Simulation summary

According to r²SCAN, an In-for-Pb substitution (InPb) (site 2 of 2) in Li1 O6 Pb2 Tl1 in R3 (1/8 substitution) has a unit-cell parameter a of 5.578 angstrom, a lattice parameter c of 14.62 angstrom, an average of the 6 shortest interatomic distances from the doping site of 2.190 angstrom and a ΔV/V (per-atom volumes) of -0.477 %.

According to r²SCAN, a Ge-for-P substitution (GeP) (next to 3 Al and 1 In) in Al5 In1 N3 P3 in P3m1 (1/12 substitution) has a unit-cell parameter a of 3.533 angstrom, a lattice parameter c of 17.38 angstrom, an average of the 4 shortest interatomic distances from the doping site of 2.358 angstrom and a ΔV/V (per-atom volumes) of 0.215 %.